Computed values

[r²SCANh] cobalt aluminum vanadium oxide Co₂Al₃V₅O₂₀ [Cmcm]: calculated band gap = 3.4 eV